Simulation summary

ZnBe2Se3 [Cc], ε_biax = +3.6% in the (001) plane
functional: HSE06 hybrid DFT
calculated VBM–CBM gap: 3.41 eV